DFT results

PET-MAD gives the (010) facet of Sc₅Zr₄N₁₀ (space group C2/m) an adsorption energy of intact H₂O from a machine-learned potential, with geometries optimized by the same potential of -1.01 eV.
G₀W₀@r²SCAN (with r²SCAN's spin-orbit coupling added) predicts that Sr2SiS4 (space group P21/m) has a minimum vertical band gap from one-shot GW with spin-orbit coupling of 5.08 eV and a lowest direct bandgap relative to the fundamental bandgap (one-shot GW with spin-orbit interaction) of 0.20 eV.
r2SCAN predicts that the (0001) facet of CaMgGe₃O₈ (space group R3̄m) has an ionization potential of 4.5 eV.
r2SCAN gives ZrNi₄Ge₂ (space group P4₂/mnm) a net spin moment of 0.0 μB/atom.
r2SCAN gives Ru₂IrO₆ (space group P321) a maximum local magnetic moment of 0.92 Bohr magnetons, a magnetic polarization J of 0.10 T and an abs(P(E_F)) of 14 %.
r²SCAN+rVV10 predicts that Sc3TiN4 (space group Cmmm) has a volume of 11 Å³ per atom.
r2SCAN predicts that Ba₂Mg₆Ge₃ (space group P6̄2m) (elements: metals) has a lowest antisite pair formation energy of 0.97 eV.
r2SCAN predicts that TiNb₄In (space group Cm) has a B_0 of 146 GPa.